Computed values

GFN1-xTB (tight binding) gives Ge3 Si2 Sn1 (Cm, No. 8) a volume of 24.5 Å³/atom.
PET-OMAD-S+D3(BJ) (machine-learned potential) gives KNaCu2Se2 (P-3m1) (-2% biaxial strain in the (0001) plane) a volume of 19.5 Å³/atom.